Simulation summary

## NpIrSn (10-10) surface in P-62m, slab thickness = 12.6 Å
DFT-LDA results
DOS within ~0.2 eV of E<sub>F</sub>: 2.798 states/eV per atom
spin polarization P close to the Fermi level: 81.65 %
maximum local spin moment: 3.409 μ_B

## SrCu2Si2 in I4/mmm, (100) surface, 8.3 Å film
SOGGA results
DOS within ~0.2 eV of E<sub>F</sub>: 0.390 states/eV per atom